DFT results

Task: estimate the HISS result for an O vacancy with added H near the interface of SiO$_{2}$ on the polar faces of 4H-SiC (a-SiO$_{2}$, 5.0 Å from interface 1 with the Si-terminated (0001) face of 4H-SiC) (remark: one site in one model; not checked against measurements).
Answer: passivation reaction energy (negative if exothermic) exchanging atoms with H2 molecules (Fermi level at mid-gap of 4H-SiC) 0.06 eV

Q: What does HISS give for S on As's site with added H near the interface of Al2O3 on As-terminated In0.5Ga0.5As(001) (4.0 Å into the In0.5Ga0.5As from interface 1, the upper As-terminated (001) face of In0.5Ga0.5As against Al2O3) (remark: one site in one model; not checked against measurements)?
A: The passivation reaction energy (negative if exothermic) exchanging atoms with H2 molecules (Fermi level at mid-gap of In0.5Ga0.5As) is 0.39 eV.

Q: What does HSE give for substitutional N on the Si sublattice with added H, close to the interface of SiO$_{2}$ on Si(001) (model 3) (distance from interface 1 into the Si: 7.3 Å) (remark: one site in one model; the passivant doesn't stay bonded at the defect; not checked against measurements)?
A: The passivation reaction energy (negative if exothermic) exchanging atoms with H2 molecules (Fermi level at mid-gap of Si) is -0.67 eV.

Task: estimate the HSE result for B on Si's site with added H near the interface of pseudomorphic Si0.75Ge0.25 on Si(001) (distance from interface 1 into the Si: 3.4 Å) (remark: one site in one model; not checked against measurements).
Answer: passivation reaction energy (negative if exothermic) exchanging atoms with H2 molecules (Fermi level at mid-gap of Si0.75Ge0.25) 0.71 eV

Task: estimate the HISS result for N on O's site with added H near the interface of amorphous HfO2 on amorphous In2O3 (2.3 Å into the amorphous In2O3 from interface 1) (remark: one site in one model; includes a wider rearrangement of the stack; the passivant doesn't stay bonded at the defect; its depth differs with its charge; not checked against measurements).
Answer: passivation reaction energy (negative if exothermic) exchanging atoms with H2 molecules (Fermi level at mid-gap of amorphous In2O3) -2.74 eV

Q: What does r²SCAN give for defect complex of C_O and H near the interface of amorphous Al$_{2}$O$_{3}$ on amorphous InGaZn$_{4}$O$_{7}$ (within non-crystalline Al$_{2}$O$_{3}$, 0.3 Å from interface no. 1) (remark: one site in one model; includes a wider rearrangement of the stack; its depth differs with its charge; the passivant doesn't stay bonded at the defect; a nearby site is lower; a lower state of another sort isn't counted; an unsure charge correction; not checked against measurements)?
A: The passivation reaction energy (negative if exothermic) exchanging atoms with H2 molecules (Fermi level at mid-gap of amorphous InGaZn4O7) is -1.13 eV.